First-principles data

When an M-phase (P21/c) HfO2 (001) film with 5 layers of metal ions and vacuum on both sides (unpassivated) is calculated with r2SCAN+rVV10 (remark: not checked against measurements), the mean cation Bader charge QB in cation layer 1 from the surface, averaged over the upper and lower faces is 2.59 e, the mean cation Bader charge QB in cation layer 2 from the surface, averaged over the upper and lower faces is 2.65 e and the mean cation Bader charge QB in cation layer 3 from the surface, averaged over the upper and lower faces is 2.65 e.

When a free-standing (100) film of 4 cation layers cut from polar orthorhombic (Pca21) ZrO2 (polar axis c, in-plane lattice relaxed, with areas as cut, bare) is calculated with r2SCAN+rVV10 (remark: not checked against measurements), the mean QTAIM charge of the cations in cation plane 1 from the surface with the higher vacuum level is 2.58 e, the mean QTAIM charge of the cations in cation plane 2 from the surface with the higher vacuum level is 2.67 e, the mean QTAIM charge of the cations in cation plane 3 from the surface with the higher vacuum level is 2.67 e and the mean QTAIM charge of the cations in cation plane 4 from the surface with the higher vacuum level is 2.61 e.

We ran r2SCAN+rVV10 on a freestanding Hf0.5Zr0.5O2 membrane with (001) faces and 6 cation layers, derived from the polar oIII polymorph (Pca2_1) (2 O removed per 26 Å² on each side and 2 F added for each one removed, polar axis along [001], Hf and Zr on alternating planes, faces identified by the as-cut polarization) (remark: not checked against measurements; the film left that phase as it relaxed, and what it became depends on the search) and found that its mean Bader charge of the cations in cation layer 1 from the face the polarization points toward is 2.77 e, its mean Bader charge of the cations in cation layer 2 from the face the polarization points toward is 2.66 e, its mean Bader charge of the cations in cation layer 3 from the face the polarization points toward is 2.66 e, its mean Bader charge of the cations in cation layer 4 from the face the polarization points toward is 2.66 e, its mean Bader charge of the cations in cation layer 5 from the face the polarization points toward is 2.66 e and its mean Bader charge of the cations in cation layer 6 from the face the polarization points toward is 2.77 e.